Formula	Space group	Case	Functional	Remark	Result	experimental value
Zr7N8	C2/m	-	r²SCAN+rVV10, from the optical spectrum	-	Drude plasma energy ħω_p 4.70 eV	-
Sr4SnO6	R-3c	-	r²SCAN	-	density ρ 5.51 g/cm3; formation energy with respect to competing phases 25 meV atom⁻¹; cohesion energy 5.24 eV atom⁻¹	-
DyTl7	Fm-3m	-	r²SCAN	-	hyperbolic bandwidth 0.00 eV; C* value in CIELAB colour space 3; lightness L* 90; a* (redness/greenness) 2; b* 2; minimum plasma energy over polarizations 5.58 eV	-
ScTl	P4/mmm	-	r²SCAN	the magnetic order is undecided	magnetic moment 0.00 μB/atom	-
Mg2MnSnO6	R3	-	r²SCAN	-	largest atom-resolved magnetic moment 2.52 μB; saturation magnetization 0.00 T; magnetic energy difference ΔE = E_other − E_FM (lowest-energy other order) -2 meV per magnetic atom	-
Fe13Si2	P-1	(1 1 1) surface plane	r²SCAN	-	vacuum work function 4.38 eV	-
Bi17W3O33	P1	-	Meep, on r²SCAN+U with the gap of HSE06	-	wire-grid extinction ratio (ER) at λ = 365 nm 5.4 dB; pass-axis transmittance of the wire grid at 365 nm 88 %	-
tetragonal pentamolybdenum trisilicide	I4/mcm	-	r²SCAN with the coupling to phonons	-	linear specific heat coefficient γ_el (r2SCAN, incl. any SOC correction) 13.48 mJ/(mol K²)	-
Hf2GaSb3	P-4m2	-	the Boltzmann equation for a metal (on r²SCAN's electron-phonon coupling, with PBEsol's spin-orbit correction)	-	electron mean free path λ (300 K) 6.9 nm; resistivity due to electron-phonon scattering at 300 K 37.07 μΩ cm; ρ(300 K) for 8 nm × 8 nm wire (r2SCAN, SOC-corrected where applicable) 49.5 μΩ cm; electron Drude lifetime τ_D at T = 300 K from r2SCAN, with spin–orbit correction if any 8.6 fs; resistivity along the most resistive direction divided by that along the least resistive (r²SCAN, any spin-orbit correction included) 4.50; minimum over directions of the phonon-limited resistivity ρ at 300 K (r2SCAN, with SOC correction if any) 27.46 μΩ cm	-
dolomite-type MgSn(BO3)2	-	-	perturbation theory (r²SCAN)	-	high-frequency dielectric constant used as input to AMSET 3.2	-
Hf3InO	Cmcm	-	r²SCAN	-	magnetic moment 0.00 μB/atom	-
Li2MnGeO4	Pmn21	-	r²SCAN+U	-	density ρ 3.83 g/cm3; formation energy with respect to competing phases -29 meV atom⁻¹	-
Y2FeSbO7	Imma	-	r²SCAN	-	volume per atom 12.2 Å³ per atom	-
Mg3CuGa3	C2/m	-	r²SCAN	-	magnetic moment 0.00 μB/atom	-
BaBi2Nb2O9	Cmc21	-	HSEsol	-	static dielectric constant κ 68.3	BaBi2Nb2O9 (I4/mmm): static permittivity 280 (ceramic, 298 K, small-signal, approximate)
ordered Mg0.75Cd0.25O	Pmn21	-	strained cells' stresses (r²SCAN+rVV10)	-	longitudinal modulus C_L as entered in AMSET 176 GPa	-
Sr3Ta5O15	P4/mbm	-	r²SCAN	-	volume per atom 13.3 Å³ per atom	-
Ca2PCl	R-3m	-	r²SCAN	-	elastic shear modulus 24.1 GPa; Young's modulus of elasticity 59.9 GPa	-
Li2HgBi	Fm-3m	-	r²SCAN+rVV10	-	density ρ 8.75 g/cm3; formation energy with respect to competing phases 7 meV atom⁻¹; cohesion energy 2.05 eV atom⁻¹; D(E_F) 0.23 per eV per atom	-
K2MgTe2	Ibam	-	r²SCAN+rVV10	-	volume per atom 36.9 Å³ per atom	-
half-Heusler ScPtBi	-	-	r²SCAN+rVV10	-	formation enthalpy -1.05 eV atom⁻¹	-
ZnAlAsS	R3m	-	HSE06+D3	-	calculated minimum vertical gap between the valence and conduction bands 2.34 eV; calculated E_g (with SOC) 2.24 eV; density ρ 4.00 g/cm3; formation energy with respect to competing phases 3 meV atom⁻¹	-
BeTe	F-43m	-	r²SCAN	-	formation enthalpy -0.47 eV atom⁻¹	-
wurtsalt ZnZrN2	-	-	r²SCAN	-	κ_L along a at 300 K (BTE, r2SCAN) 8.25 W/mK; b-axis lattice thermal conductivity at 300 K from the Boltzmann transport equation with r2SCAN 8.25 W/mK; lattice thermal conductivity along the c axis at 300 K (BTE, r2SCAN) 7.39 W/mK; phonon MFP at 50% of cumulative κ_L at 300 K from the Boltzmann transport equation with r2SCAN 20.7 nm; κ_L (avg., isotopically pure, 300 K, r2SCAN-BTE) 8.14 W/mK; relative weight of four-phonon processes in the scattering of heat-conducting phonons at 300 K (r2SCAN Boltzmann transport) 10.0 %	-
SrSCl	Immm	-	AMSET (on r²SCAN's bands)	-	electron drift mobility in the photodiode 10.7 cm²/Vs; hole drift mobility in the photodiode 2.8 cm²/Vs	-
RuAs12O20	I23	start: HSE06	GW (G0W0 from HSE06)	-	calculated band gap 2.72 eV	-
K4ZnAs2	R-3m	-	Boltzmann equation in r²SCAN+rVV10	-	coherence fraction κ_C/(κ_P + κ_C) at 300 K from r2SCAN BTE calculations 9.28 %; highest-to-lowest directional ratio of lattice thermal conductivity κ_l at 300 K obtained by solving the BTE with r2SCAN force constants 1.24; smallest principal value of the lattice thermal conductivity tensor at 300 K from the Boltzmann transport equation with r²SCAN 1.15 W/mK; mean relative phonon linewidth at 300 K (BTE, r2SCAN) 3.48 %; average κ_lat (r2SCAN+vdW, 300 K) 1.34 W/mK	-
CoAsS	P213	-	DD-r²SCANH with spin-orbit coupling	-	calculated band gap 1.40 eV	CoAsS (cobaltite, Pca21): band gap 0.5 eV
Ca4Ru6O19	I23	-	r²SCAN	-	density ρ 4.76 g/cm3; formation energy with respect to competing phases 60 meV atom⁻¹; cohesion energy 5.17 eV atom⁻¹	-
CaV3O6	P21/c	-	r²SCAN+U	the magnetic order is undecided	largest atom-resolved magnetic moment 1.48 μB; saturation magnetization 0.54 T; magnetic energy difference ΔE = E_other − E_FM (lowest-energy other order) -1 meV per magnetic atom	-
Ag2GeS3	Cc	-	r²SCAN	-	density ρ 4.89 g/cm3; formation energy with respect to competing phases -6 meV atom⁻¹; cohesion energy 3.38 eV atom⁻¹	Ag2GeS3 (orthorhombic, Cmc21): density 4.828 g/cm³ (calculated from lattice parameters, X-ray)
FeCoB2	P21/m	j: 0.2, double counting: fixed, bands: r2scan, kelvin: 600	r²SCAN+DMFT at 600 K with J = 0.2 eV and a fixed double counting	with mostly assumed scattering	electronic thermal conductivity κ_e in the paramagnetic state at 600 K from DMFT 13.7 W/mK	-